SCAN run on Sn6Ge5Si in P3m1, Ga dopant on a Ge site (site 2 of 5), 1 of 15 replaced finished: DOS within ~0.4 eV of EF = 0.117 states/eV per atom
r2SCAN+SOC run on Ti5Ta2Nb in Fmm2, neutral Ti vacancy (site 1 of 3), 32-atom cell finished: DOS within ~0.4 eV of EF = 1.354 states/eV per atom
SOGGA run on ScHf2N3 in P-3m1 finished: DOS within ~0.4 eV of EF = 0.269 states/eV per atom
DFT (r2SCAN) run on Sc5ZrAu4 in P4/mmm, Zn dopant on an Au site (site 2 of 2), 1 of 16 replaced finished: DOS within ~0.4 eV of EF = 0.832 states/eV per atom
DFT (r2SCAN) run on SrYIr4 in F-43m, neutral antisite Y on the Ir sublattice, 24-atom simulation cell finished: DOS within ~0.4 eV of EF = 0.666 states/eV per atom
DFT (r2SCAN) run on Ca3Ga5 in P2_1/m, neutral Ca-site vacancy (next to 4 Ca and 11 Ga), 32-atom simulation cell finished: DOS within ~0.4 eV of EF = 0.319 states/eV per atom
DFT (r2SCAN) run on L12 FePt3 in Pm-3m (remark: not the ground state) finished: DOS within ~0.4 eV of EF = 0.795 states/eV per atom, spin polarization P close to the Fermi level = -33.86 %, largest single-site spin moment (m_max) = 3.575 Bohr magnetons; vs experiment: ordered moment 3.3 μB (Cu3Au type, for Fe, 0 K, saturation moment)
DFT (r2SCAN) run on MnFeCo3PtNi2 in P2/m finished: DOS within ~0.4 eV of EF = 0.684 states/eV per atom, spin polarization P close to the Fermi level = -55.13 %, VRH shear modulus G = 76.96 GPa, Young's modulus (Voigt–Reuss–Hill average) = 204.0 GPa, largest single-site spin moment (m_max) = 3.667 Bohr magnetons, mixing enthalpy with respect to Cmmm Fe2Co3PtNi2 and Cmmm Mn2Co3PtNi2 = -6.213 meV per atom
DFT (LDA) run on GaAl2N2As in P1 finished: DOS within ~0.4 eV of EF = 0.066 states/eV per atom
DFT (r2SCAN) run on Fe13Ge3 in Pm-3m, Cr dopant on a Fe site (site 2 of 4), 1 of 26 replaced (remark: doubtful) finished: DOS within ~0.4 eV of EF = 0.709 states/eV per atom, spin polarization P close to the Fermi level = -48.28 %, net spin magnetisation per cell = 60.05 Bohr magnetons, largest single-site spin moment (m_max) = 2.854 Bohr magnetons
WC run on Sc6Ir5 in Immm finished: DOS within ~0.4 eV of EF = 0.425 states/eV per atom
hybrid DFT (HSE06) run on Fe7Al2 in P-3m1, neutral Fe-site vacancy (next to 8 Fe), 36-atom simulation cell finished: DOS within ~0.4 eV of EF = 0.334 states/eV per atom, spin polarization P close to the Fermi level = -24.50 %, net spin magnetisation per cell = 70.9 Bohr magnetons, largest single-site spin moment (m_max) = 2.917 Bohr magnetons
hybrid DFT (HSE06) run on ZrIn2Ga in P4/mmm, neutral antisite In on the Ga sublattice, 32-atom simulation cell finished: DOS within ~0.4 eV of EF = 0.346 states/eV per atom
r2SCAN+D3(BJ) run on VSn2PtSe8 in P2/m, Bi substituting for Se (next to 1 Pt and 2 Sn), 1 in 16 finished: DOS within ~0.4 eV of EF = 0.352 states/eV per atom, spin polarization P close to the Fermi level = 29.53 %, net spin magnetisation per cell = 3.414 Bohr magnetons, largest single-site spin moment (m_max) = 1.808 Bohr magnetons
optB88-vdW run on Hf6CN in P-31c, Ti substituting for Hf, 1 in 24 finished: DOS within ~0.4 eV of EF = 0.722 states/eV per atom
HSE12s run on Y8CSe3S4 in R-3m finished: DOS within ~0.4 eV of EF = 0.305 states/eV per atom
hybrid DFT (HSE06) run on BaVO2H in Pmmm, N substituting for O, 1 in 12 finished: DOS within ~0.4 eV of EF = 0.009 states/eV per atom, net spin magnetisation per cell = 11 Bohr magnetons, largest single-site spin moment (m_max) = 1.576 Bohr magnetons
vdW-DF-C09 run on Rh4Sn3Sb in Pm, neutral B in an interstitial position, 32-atom simulation cell finished: DOS within ~0.4 eV of EF = 0.353 states/eV per atom
vdW-DF-cx run on La8As3PSe4 in R-3m finished: DOS within ~0.4 eV of EF = 0.433 states/eV per atom
DFT (r2SCAN) run on Ir2Co3 in P-6m2, Ni dopant on an Ir site (site 1 of 2), dopant: Ni, 25% finished: DOS within ~0.4 eV of EF = 0.887 states/eV per atom, spin polarization P close to the Fermi level = -37.34 %, net spin magnetisation per cell = 13.86 Bohr magnetons, largest single-site spin moment (m_max) = 2.036 Bohr magnetons
DFT (r2SCAN) run on RhNiZn2 in Fm-3m, neutral Zn-site vacancy, 32-atom simulation cell finished: DOS within ~0.4 eV of EF = 0.516 states/eV per atom
LDA (VWN) run on Mg2Pd3Sb in P-3m1 finished: DOS within ~0.4 eV of EF = 0.374 states/eV per atom
DFT (LDA) run on Ti6BSb2 in P-62m finished: DOS within ~0.4 eV of EF = 0.707 states/eV per atom
DFT-PBEsol run on Ca3Pt6PdB2 in C2/m, Al substituting for Pt, 1 in 18 finished: DOS within ~0.4 eV of EF = 0.299 states/eV per atom
hybrid DFT (HSE06) run on Ta4CN3 in P-6m2, O dopant on a N site (site 1 of 2), 1 of 12 replaced finished: DOS within ~0.4 eV of EF = 0.222 states/eV per atom
TASK run on Ba5Al6 in P-6m2 finished: DOS within ~0.4 eV of EF = 0.592 states/eV per atom
DFT (r2SCAN) run on Zr4CoGa in P4/mcc finished: DOS within ~0.4 eV of EF = 1.189 states/eV per atom
DFT (r2SCAN) run on La3Au3Zn8 in P-1, neutral Au self-interstitial, 28-atom simulation cell finished: DOS within ~0.4 eV of EF = 0.464 states/eV per atom
DFT-PBEsol run on Sc4FeCo3 in I4/mmm finished: DOS within ~0.4 eV of EF = 0.796 states/eV per atom
HISS run on Fe2Pt in Pnma finished: DOS within ~0.4 eV of EF = 0.323 states/eV per atom, spin polarization P close to the Fermi level = -30.92 %, largest single-site spin moment (m_max) = 3.367 Bohr magnetons
DFT (r2SCAN) run on InTe in Fm-3m, As substituting for In, 12.5% As (remark: doubtful: this method may have relaxed the cell to another structure than the given one) finished: DOS within ~0.4 eV of EF = 0.418 states/eV per atom
TASK run on ordered Hf0.5Ti0.5N in R3m finished: DOS within ~0.4 eV of EF = 0.330 states/eV per atom